[r²SCAN] SrPdO3 (Cmcm, No. 63): gap slope with pressure = 9.4 meV/GPa, calculated gap slope with log volume = -1.43 eV, calculated least direct gap slope with log volume = -1.53 eV, hydrostatic bulk modulus = 151 GPa
[r²SCAN] potassium tetraborate (P-1, No. 2): mean Bader basin volume (K) = 19.8 Å³, mean Bader basin volume (B) = 1.4 Å³, mean Bader basin volume (O) = 15.4 Å³
[r²SCAN] Sc2TiNiCu2Al3 (Amm2, No. 38): resistivity times mean free path along worst axis = 78.5 ×10⁻¹⁶ Ω m²
[r²SCAN] YZrPt6 (P4/mmm, No. 123): reflectance (450 nm) = 64 %, reflectance (550 nm) = 58 %, reflectance (633 nm) = 58 %, reflectance (650 nm) = 58 %
[r²SCAN+rVV10] HgN2F2 (C2/m, No. 12): nearest neighbours (N–N) = 1.09 Å, nearest neighbours (Hg–F) = 2.31 Å
[r²SCAN] SrZn2 (P6/mmm, No. 191): interband ε2 (3 eV) = 3.6, interband ε2 (5 eV) = 3.2
[GW (G0W0@r²SCAN)] Ba2MgBiSb (Cmc21, No. 36): calculated band gap = 1.49 eV
[r²SCAN] SmMo6S8 (R-3): reflectance (450 nm) = 40 %, reflectance (550 nm) = 45 %, reflectance (633 nm) = 45 %, reflectance (650 nm) = 45 %
[r²SCAN] V3NiAu (I4mm, No. 107): states at the Fermi level = 0.82 per eV per atom
[r²SCAN] SrMg2Ga2 (I4/mmm, No. 139): reflectance (450 nm) = 48 %, reflectance (550 nm) = 62 %, reflectance (633 nm) = 66 %, reflectance (650 nm) = 65 %
[r²SCAN] YTiAs2 (R-3m, No. 166): nearest neighbours (Ti–As) = 2.64 Å, nearest neighbours (Y–As) = 2.85 Å
[r²SCAN] Mg8Pd2Sn3 (Cmmm): mean Bader charge (Mg) = 1.46 e, mean Bader charge (Pd) = -3.21 e, mean Bader charge (Sn) = -1.76 e
[r²SCAN+U] Ba3CrTi2O9 (C2/m): volume = 12.6 Å³/atom
[r²SCAN] LaPdF6 (P-1, No. 2): electrons per atom (filled shells, F 2p) = 5.5, band centre from the valence band top (filled shells, F 2p) = -3.39 eV
[r²SCAN+rVV10] CsRbSiSeS2 (C2/m, No. 12): formation energy = -1.28 eV/atom
[r²SCAN+rVV10] BaTi4Se8 (R-3m): field gradient Vzz (Ba) = -9.55 ×10²¹ V/m², field gradient's asymmetry (Ba) = 0.00, quadrupole coupling size (Ba) = 54.5 MHz, highest NQR line (Ba) = 27.2 MHz
[r²SCAN+U+rVV10] CdMn2Cl6 (P-31m, No. 162): distance to the next valence band of its spin = 0.00 eV
[r²SCAN] Sr3SnRuO7 (I4mm): nearest neighbours (Ru–O) = 1.99 Å, nearest neighbours (Sn–O) = 1.99 Å, nearest neighbours (Sr–O) = 2.42 Å
[r²SCAN] Mg4Pd5Sn6 (R3m, No. 160): resistivity times mean free path along worst axis = 15.8 ×10⁻¹⁶ Ω m²
[HSE] C22H20N6O10Zn (P-1, No. 2): calculated least direct gap = 3.31 eV, calculated band gap with spin-orbit coupling = 2.90 eV
[r²SCAN+U] MoO2F (Cm): largest spin moment within a sphere = 0.78 μB
[r²SCAN+rVV10 shifted to the HSE06 gap] Li2PbNpCl8 (P-1): refractive index at 589 nm (at 35° from b) = 1.80, refractive index at 589 nm (at 44° from c) = 1.88, refractive index at 589 nm (at 47° from c) = 1.89
[r²SCAN+rVV10] Bi2CuSbSe5 (Cmc21, No. 36): energy above hull = 47 meV/atom, cohesive energy = 3.14 eV/atom, density = 7.12 g/cm³, formation energy with spin-orbit coupling = -0.258 eV/atom
[r²SCAN shifted to the HSE06 gap] Ti3W(PO4)6 (R3): refractive index at long wavelengths = 1.86, electronic permittivity = 3.46, refractive index at 589 nm = 1.92, birefringence at long wavelengths = 0.018, birefringence at 589 nm = 0.022, Abbe number = 18